First-principles data

Compound & Case & Functional & Remark & log10(r$_{net}$ / s⁻¹) per site at 150 °C, competing reactions neglected & log10(r$_{net}$ / s⁻¹) per site at 250 °C, competing reactions neglected & log10(r$_{net}$ / s⁻¹) per site at 350 °C, competing reactions neglected & log10(r$_{net}$ / s⁻¹) per site at 450 °C, competing reactions neglected \\
\hline
amorphous HfO$_2$ with 6.7 OH/nm² & reaction Ge2H6 → GeH3* + GeH3*, 1.19 nm² supercell, gas pressure 10 Pa & transition-state theory on HSE06-D3(BJ)//r2SCAN+rVV10 & r2SCAN+rVV10 missed its lab check on sticking probabilities; a lower path may exist; one patch of a glass that a learned potential made; the product can fall back, so it assumes a further step that takes 1 s; with estimated vibrations & -11.1 & -11.5 & -11.8 & -12.0 \\